formula  system  theory  remark  result
NH₂/NH-terminated β-Si₃N₄(0001) (6.0 and 6.0 nm⁻², respectively)  reaction N-SiH2(NHtBu)* + NH2 → N-SiH(NHtBu)* + NH3 (hydrogen abstraction by a radical; following N-H* + SiH2(NHtBu)2 → N-SiH2(NHtBu)* + tBuNH2; the grafted Si is bonded to one NH of the surface), in-plane supercell area of 1.50 nm²  r2SCAN+rVV10  not checked against measurements  transition-state energy above the adsorbed reactants 0.09 eV; barrier height measured from the separated reactants -0.21 eV; Ea,rev (from adsorbed products) 0.88 eV; overall energy barrier including desorption (largest rise from any state to a subsequent one) 0.31 eV
SnF4(001)  ligand transfer F* + Hhfac → hfac* + HF, which hands hfac to a top Sn atom (originally bonded to 6 F), 1.65 nm² cell  rev-vdW-DF2//r2SCAN+rVV10  r2SCAN+rVV10 missed its lab check on barriers; a higher saddle may lie on the way  ΔE‡ relative to the adsorbed state 0.73 eV; ETS − E_separated reactants 0.09 eV; Ea,rev (from the adsorbed products) -0.01 eV
Si(110) surface with each topmost Si atom bonded to one H atom  etch step H2O2(g) → H2O (near the surface, with no covalent bond to it) + O (on the site's own Si and its neighbour Si), with the surface's Si-Si (the named bond) parted (the first reaction of H2O2 near the Si-Si chain bond of (*Si)(*SiH)2Si(OH)), simulation cell of 1.25 nm²  RPBE//r2SCAN+rVV10  r2SCAN+rVV10 missed its lab check on barriers; a structure isn't fully relaxed; another bond may react more easily  intrinsic activation barrier (referenced to the adsorbed reactants) 0.84 eV; energy of the transition state with respect to the infinitely separated reactants 0.80 eV; activation energy of the reverse reaction 5.01 eV
clean InP(110)  reaction SbH3(g) → SbH2* + H* (dissociative adsorption; SbH2 goes to the In atom and H to the P atom) at two bonded surface atoms (bare In and bare P), 1.47 nm² cell  r2SCAN+rVV10  this method missed its lab check on barriers  transition-state energy above the adsorbed reactants 0.97 eV; barrier height measured from the separated reactants 0.30 eV; reverse barrier height 1.51 eV
Ge(100)-(2×1), with one Br on each dimer atom  etch step (*Ge)2(*GeBr)GeBr + NH3(g) → (*Ge)2(*GeBr)Ge(NH2) + HBr(g) (NH3 replacing Br), 1.28 nm² cell  rev-vdW-DF2//r2SCAN+rVV10  r2SCAN+rVV10 missed its lab check on barriers; a higher saddle may lie on the way; no saddle was found  intrinsic activation barrier (referenced to the adsorbed reactants) 1.03 eV; overall energy barrier (largest increase from any state to a subsequent one, including desorption) 1.03 eV
GaN(101̄0) (clean surface)  etch step *GaBr + HBr(g) → *GaBr-Br + H (on 1 N), where Br is shared with Ga (HBr splitting its H-Br bond; once the site has reacted with 1 HBr), simulation cell of 0.99 nm²  HSE06-D3(BJ)//r2SCAN+rVV10  not checked against measurements; a barrierless path may exist; the molecule first splits at other atoms; the saddle may be that of another motion  reaction barrier with an intermediate as the reference 0.42 eV; energy of the transition state with respect to the infinitely separated reactants -0.67 eV
hydroxylated α-Al2O3(0001), with 15.3 bridging OH per nm²  reaction O-H* + O-In(OH)2* → (O)2In(OH)* + H2O (condensation; following O-H* + InMe3 → O-InMe2* + CH4 and then O-InMe2* + H2O → O-InMe(OH)* + CH4 and then O-InMe(OH)* + H2O → O-In(OH)2* + CH4; the grafted In is bonded to one O and two OH of the surface), 1.37 nm² cell  r2SCAN+rVV10  not checked against measurements  energy barrier 0.75 eV; Ea,rev (from adsorbed products) 0.11 eV; overall energy barrier including desorption (largest rise from any state to a subsequent one) 1.43 eV
non-crystalline HfO₂ with an adsorbate-free surface  reaction HfCl4 → HfCl3* + Cl* (dissociative adsorption), in-plane supercell area of 1.19 nm²  rev-vdW-DF2//r2SCAN+rVV10  r2SCAN+rVV10 missed its lab check on barriers; a higher saddle may lie on the way; a lower path may exist; one patch of a glass that a learned potential made  transition-state energy above the adsorbed reactants 1.12 eV
ZnCl₂(100) (δ polymorph)  ligand transfer Cl* + Zn(C2H5)2 → C2H5* + ZnCl(C2H5), which hands C2H5 to a top Zn atom (originally bonded to 4 Cl), surface area of 1.82 nm² per cell  HSE06-D3(BJ)//r2SCAN+rVV10  r2SCAN+rVV10 missed its lab check on barriers; a lower path may exist; the saddle may be that of another motion  ΔE‡ relative to the adsorbed state 0.77 eV; ETS − E_separated reactants 0.17 eV; activation energy of the reverse reaction, measured from an intermediate 0.18 eV; overall barrier including desorption (largest rise from any state to a later one) 1.16 eV
Si0.5Ge0.5(100)-(2×1), with one F on each dimer atom  etch step (*GeF)(*Si)2SiF + HF(g) → (*Si)2SiF2 + *GeHF (HF breaking the Si-Ge dimer bond), at the Si that starts bonded to F at 1.60, Si at 2.35, Si at 2.36 and Ge at 2.47 Å, whose 2.47 Å bond breaks, 1.22 nm² cell  r2SCAN+rVV10  this method missed its lab check on barriers; one random arrangement of the alloy  intrinsic activation barrier (referenced to the adsorbed reactants) 1.40 eV
non-crystalline AlOF  ligand transfer F* + In(CH3)3 → CH3* + InF(CH3)2, which hands CH3 to a top Al atom (originally bonded to 4 F and 2 O), surface area of 1.39 nm² per cell  ωB97M-V//r2SCAN+rVV10  r2SCAN+rVV10 missed its lab check on barriers; a lower path may exist; no saddle was found; one site of one small amorphous model; the barrier may be largely the molecule's release from another site; the starting site has a lower form  ΔE‡ relative to the adsorbed state 2.42 eV
amorphous Si₂N₂O with NH₂, OH and NH surface densities of 1.7, 3.4 and 3.4 nm⁻², respectively  etch step (*N)(*O)2SiF + HF(g) + H2O(g) → (*N)(*O)SiF2 + *OH + H2O(g) (HF breaking the Si-O back bond, with H2O as the proton's relay), reactive Si (initial bond lengths to F, O, O, N of 1.59, 1.62, 1.62, 1.70 Å), scission of the 1.62 Å bond, 1.18 nm² supercell  HSE06-D3(BJ)//r2SCAN+rVV10  r2SCAN+rVV10 missed its lab check on barriers; a higher saddle may lie on the way; a lower path may exist; its edge-sharing tetrahedra may be unusually reactive; one patch of a glass that a learned potential made; one site of one small amorphous model; the surface is metastable, as it has a lower form  intrinsic activation barrier (referenced to the adsorbed reactants) 2.35 eV; energy of the transition state with respect to the infinitely separated reactants 0.91 eV; reverse barrier height measured from the adsorbed product state 1.64 eV